- Ta2WMoAl12 [Pmmm], +4.5% shear strain between [001] and [010]: GGA-PBEsol (remark: doubtful) density of states N(E) averaged over approximately E_F ± 0.4 eV 0.375 states/eV per atom
- V2H [I41/amd]: LAK density of states N(E) averaged over approximately E_F ± 0.4 eV 0.643 states/eV per atom